Calculated properties

compound; space group; system; method; remark; result; experimental value
BaPbHf2O6; I-42m, no. 121; -; SevenNet-0 (machine-learned potential); -; lowest optical phonon at the zone centre (negative if imaginary) -61.75 cm⁻¹; -
In2Ga2SSe3; P3m1, no. 156; biaxially strained by +1.5% in the (0001) plane; PET-OMat-S+D3(BJ) (machine-learned potential); -; lowest optical phonon at the zone centre (negative if imaginary) 19.29 cm⁻¹; -
Na3AgO; Pm-3m; -0.8% biaxial strain in the (001) plane; MACE-MPA-0 (machine-learned potential); -; lowest optical phonon at the zone centre (negative if imaginary) 80.40 cm⁻¹; -
WP; P-6m2, no. 187; -; r2SCAN meta-GGA; -; lowest optical phonon at the zone centre (negative if imaginary) 395.1 cm⁻¹; -
GeS; -; freestanding sheet; DFT (PBEsol); -; lowest optical phonon at the zone centre (negative if imaginary) 84.53 cm⁻¹; -
Hg2SSe; P3m1, no. 156; -; r2SCAN meta-GGA; -; lowest optical phonon at the zone centre (negative if imaginary) 19.16 cm⁻¹; -
TiCoAgAl; P4mm, no. 99; -; EAM (force field); doubtful: it relaxed to a cell whose proportions differ from the given one's by over 8%; lowest optical phonon at the zone centre (negative if imaginary) 90.00 cm⁻¹; -
LuGa3O6; Cm, no. 8; -; DFT (PBEsol); doubtful: it relaxed to a cell whose proportions differ from the given one's by over 8%; lowest optical phonon at the zone centre (negative if imaginary) 75.93 cm⁻¹; -
Ge2STe; Pm, no. 6; -; DFT (PBEsol); -; lowest optical phonon at the zone centre (negative if imaginary) 58.76 cm⁻¹; -
BaHfZn2; P4/mmm; +2% uniaxial strain along [110], other dimensions held; DFT (PBEsol); -; lowest optical phonon at the zone centre (negative if imaginary) 61.46 cm⁻¹; -
Li4Cr3NiO8; R-3m, no. 166; -; PET-OMat-S (machine-learned potential); not the ground state; lowest optical phonon at the zone centre (negative if imaginary) 156.9 cm⁻¹; -
SrCaO2; R-3m, no. 166; at 6 gigapascals; rigid-ion Morse (force field); -; lowest optical phonon at the zone centre (negative if imaginary) 182.7 cm⁻¹; -
CsNaHI; P4mm, no. 99; -; SevenNet-l3i5+D3(BJ) (machine-learned potential); -; lowest optical phonon at the zone centre (negative if imaginary) 30.26 cm⁻¹; -
Mg2GeZn2O5; R3m; -; MACE-MPA-0 (machine-learned potential); -; lowest optical phonon at the zone centre (negative if imaginary) -39.55 cm⁻¹; -
tetragonal WSi2; I4/mmm, no. 139; ε_[100] = -3%, uniaxial; MACE-MPA-0 (machine-learned potential); -; lowest optical phonon at the zone centre (negative if imaginary) 248.7 cm⁻¹; -
RuIrAg2Al5; Pmm2, no. 25; -; PET-OMat-S (machine-learned potential); -; lowest optical phonon at the zone centre (negative if imaginary) -148.9 cm⁻¹; -
Sr2HfTiO6; Amm2; -; DFT (PBEsol); -; lowest optical phonon at the zone centre (negative if imaginary) 72.34 cm⁻¹; -
Ru4GePb; P-6, no. 174; -; PET-OMat-S (machine-learned potential); -; lowest optical phonon at the zone centre (negative if imaginary) -59.04 cm⁻¹; -
L10 AuAg; P4/mmm, no. 123; -; DFT (PBE); -; lowest optical phonon at the zone centre (negative if imaginary) 89.45 cm⁻¹; -
Pt3Hg; Pm-3m, no. 221; -; DFT (PBEsol); -; lowest optical phonon at the zone centre (negative if imaginary) 101.1 cm⁻¹; -
MgZnO2; P3m1; +1% biaxial strain in the (0001) plane; MACE-MPA-0 (machine-learned potential); -; lowest optical phonon at the zone centre (negative if imaginary) 129.9 cm⁻¹; -
InGa3N4; P-4m2, no. 115; -; GFN1-xTB (tight binding); -; lowest optical phonon at the zone centre (negative if imaginary) 79.56 cm⁻¹; -
rutile-type SiO2; -; +1.2% [001]/[100] shear strain; DFT (PBE); -; "lowest optical phonon at the zone centre (negative if imaginary) 223.1 cm⁻¹; mean electronic relative permittivity 3.469"; unstrained SiO2 (amorphous): electronic permittivity 2.13
HfO2; -; freestanding sheet, in-plane εxx = εyy = +2.4%; DFT (PBE); -; lowest optical phonon at the zone centre (negative if imaginary) 226.7 cm⁻¹; -